Simulation summary

Compound	Space group	Method	Bulk modulus [GPa]
SrPd3Se4	No. 223	r²SCAN	84
Sc3HfIr2	No. 26	r²SCAN	106
ordered Cs0.5Rb1.5AgSb	No. 6	r2SCAN+rVV10	18
CaYAg2	No. 123	r²SCAN	57